First-principles data

- Au2AlBSe4 (I-4): PBEsol+D3 theoretical minimum direct band gap 0.415 eV
- lithium aluminum disulfide (I-42d): PBEsol average volume per atom 19.6 Å^3/atom